Computed values

| Crystal | Symmetry | Functional | Direct absorption at 589 nm [per μm] | Efficiency of an ideal solar cell 0.5 μm thick by direct absorption [%] |
|---|---|---|---|---|
| MgAgAs-type ErPdSb | - | r²SCAN shifted to the HSE06 gap | 30 | 5.4 |
| K₄LiO₁₂Pu₃ | Im3̄m | r²SCAN shifted to the HSE06 gap | 0.00 | 9.2 |
| cubic antiperovskite Ca3GeO | Pm-3m | r²SCAN shifted to the HSE06 gap | 26 | 14.0 |
| Cs2SeI6 | Fm-3m | r²SCAN+rVV10 shifted to the HSE06 gap | 13 | 23.0 |
| Hf₃Ni₃Sb₄ | I4̄3d | r²SCAN shifted to the HSE06 gap | 51 | 21.1 |
| Li₃NbS₄ | I4̄3m | r²SCAN shifted to the HSE06 gap | 0.00 | 15.0 |
| As₄Ba₄Si | P4̄3n | r²SCAN+rVV10 shifted to the HSE06 gap | 18 | 29.0 |
| Cu₆GdNaO₈ | Pm3̄ | r²SCAN shifted to the HSE06 gap | 0.00 | 9.5 |
| Ge₂O₃Rb₂ | I2₁3 | r²SCAN shifted to the HSE06 gap | 0.00 | 10.6 |
| Ba₂BiO₆Ru | Fm3̄m | r²SCAN shifted to the HSE06 gap | 2.5 | 25.6 |
| Rb4PbU3S12 | Im-3m | r²SCAN+rVV10 shifted to the HSE06 gap | 31 | 32.9 |
| C36H34O4 | P-1 | r²SCAN+rVV10 shifted to the HSE06 gap | 0.00 | 16.8 |
| Ho₃N₄Y | Pm3̄m | r²SCAN shifted to the HSE06 gap | 20 | 22.0 |
| Br₂Hg₃Te₂ | I2₁3 | r²SCAN+rVV10 shifted to the HSE06 gap | 0.00 | 6.5 |
| AsNa₃S₄ | I4̄3m | r²SCAN shifted to the HSE06 gap | 0.00 | 1.2 |
| Cu₆Se₈SnW | F4̄3m | r²SCAN shifted to the HSE06 gap | 11 | 31.3 |
| Ag₃AuSSe | I2₁3 | r²SCAN shifted to the HSE06 gap | 19 | 27.4 |
| Sr2AlOsO6 | Fm-3m | r²SCAN shifted to the HSE06 gap | 0.00 | 6.8 |
| argyrodite Ag₉GaSe₆ | P2₁3 | r²SCAN shifted to the HSE06 gap | 9.0 | 20.9 |
| CdO₁₂Pu₃Rb₄ | Im3̄m | r²SCAN shifted to the HSE06 gap | 14 | 20.2 |
| AmCaFeNaO₆ | F4̄3m | r²SCAN+U shifted to the HSE06 gap | 9.8 | 20.7 |
| half-Heusler BiNdPd | - | r²SCAN+rVV10 shifted to the HSE06 gap | 50 | 5.4 |
| O₇Ru₂Sb₂ | Fd3̄m | r²SCAN shifted to the HSE06 gap | 71 | 18.1 |
| cubic F₂Hg | - | r²SCAN shifted to the HSE06 gap+SOC | 0.00 | 3.3 |
| BaSiSr | F4̄3m | r²SCAN shifted to the HSE06 gap | 25 | 16.8 |
| GaIrNiTi | F4̄3m | r²SCAN shifted to the HSE06 gap | 37 | 26.8 |
| Cl₁₂Cs₄InMn₃ | Im3̄m | r²SCAN+U+rVV10 shifted to the HSE06 gap | 0.00 | 6.3 |
| Ga4Sb3As | P-43m | r²SCAN+rVV10 shifted to the HSE06 gap | 20 | 10.7 |
| BaBiHgRb | F4̄3m | r²SCAN shifted to the HSE06 gap+SOC | 68 | 22.1 |
| GeMg₈Sn₃ | Pm3̄m | r²SCAN shifted to the HSE06 gap | 7.6 | 4.5 |
| Cd₃O₄Zn | P4̄3m | r²SCAN shifted to the HSE06 gap | 13 | 33.1 |
| Ba₄P₄Si | P4̄3n | r²SCAN+rVV10 shifted to the HSE06 gap | 12 | 26.8 |